Calculated properties

Cu3AuO2 (R-3m), at 2.5 GPa; PBEsol; hole mass (harmonic mean over directions) 1.392 m_e
SnGeSi2O8 (P1); GLLB-SC (remark: doubtful); hole mass (harmonic mean over directions) 3.265 m_e
SnGaAlCd3O8 (Cm), +1% biaxial strain in the (010) plane; SCAN (remark: doubtful); hole mass (harmonic mean over directions) 2.492 m_e
Zr3Si3N8 (R3), -1.5% biaxial strain in the (0001) plane; LDA; hole mass (harmonic mean over directions) 1.407 m_e
ordered Ge0.5Si0.5C (P-4m2), -0.75% biaxial strain in the (001) plane; GLLB-SC; hole mass (harmonic mean over directions) 0.419 m_e
HfSiC2 (P3m1); PBE (remark: doubtful); hole mass (harmonic mean over directions) 1.331 m_e
Nb2LiNaO6 (R3), +1% biaxial strain in the (0001) plane; PBE; hole mass (harmonic mean over directions) 2.764 m_e
Sn4Pt3PdTi4 (P-43m); PBEsol; hole mass (harmonic mean over directions) 0.778 m_e; shear modulus (Hill average) 58.72 GPa; Young's modulus (Hill average) 155.4 GPa; elastic constant C11 209.5 GPa; elastic constant C12 115.6 GPa
Sr2CsAsCl2 (P-6m2); PBE; hole mass (harmonic mean over directions) 0.755 m_e
Zn2SSe (R3m), at 2 GPa; PBEsol; hole mass (harmonic mean over directions) 0.282 m_e
Ti3SrBa2O9 (Amm2); PBEsol (remark: doubtful); hole mass (harmonic mean over directions) 1.177 m_e
WHfO5 (Pmc21); PBEsol (remark: doubtful); hole mass (harmonic mean over directions) 5.385 m_e